## Cu(P2O7)(H2O)4²⁻ ion in water solution, octahedral, doublet, ligand bound by 2 phosphoryl O; ligand, in any protonation state: pyrophosphate
ωB97M-V/SMD//B3LYP-D4 with no outer waters results
Wiberg bond order from Cu to the ligand's phosphoryl O: 0.25
lowest Wiberg bond order from Cu to water: 0.05
highest Wiberg bond order from Cu to water: 0.15